Calculations on Ag₂HgS₃SiTe (Cm) with r²SCAN+rVV10 yield a bulk modulus of 50 GPa.
Calculations on the lithium chromium molybdenum oxide LiCr₂Mo₃O₁₂ (P1̄) with r²SCAN+U yield a bulk modulus of 76 GPa.
With DFT-r2SCAN, we obtain for the potassium indium oxide KInO₂ (R3̄m) a bulk modulus of 101 GPa.
Calculations on AsBeGeP (Cc) with r²SCAN+rVV10 yield a bulk modulus of 86 GPa.